Formula	Case	Method	Remark	Lower limit of log10 of the uptake rate on NiSi(010) over that on SiO2 (250 °C)	Lower limit of log10 of the uptake rate on NiSi(010) over that on SiO2 (350 °C)	Upper limit of log10 of the uptake rate on NiSi(010) over that on SiO2 (250 °C)	Upper limit of log10 of the uptake rate on NiSi(010) over that on SiO2 (350 °C)
bare NiSi(010), in the setting Pnma, whose b is the shortest axis versus amorphous SiO2 with 4.1 OH per nm²	initial uptake of tricarbonyl(trimethylenemethane)ruthenium after the inhibitor aniline (100 Pa; a layer with a one-molecule gap in each cell wherever it stays), under 10 Pa of precursor	transition-state theory on r2SCAN+rVV10 (no better than guessing on published processes)	this method missed its lab check on sticking probabilities; first steps on ideal surfaces, not a film's selectivity; one patch of a glass that a learned potential made; the limits are for a further step that takes 1 s or no time; the reference surface relaxed to a lower form; the slab has a lower form; this approach missed its lab check on selectivity; uptake on NiSi(010) is rough	0.5	-0.5	2.0	2.8